amorphous InGaZnO4 quenched at 3 K/ps, In atom (with a share of the trapped electrons; neighbours O at 2.15, 2.21, 2.22, 2.28 and 2.59 Å; nearest metal In at 2.96 Å; 1.9 Å from the defect) at an O vacancy (charge 0; the missing O was bonded to 2 In and 1 Zn; nearest metals In at 1.8 Å, In at 1.9 Å, Zn at 2.0 Å, Ga at 3.0 Å and Zn at 3.4 Å) by DFT-r2SCAN (remark: a learned potential made the glass) -> number of s electrons gained within the atom's sphere on introducing the defect 0.08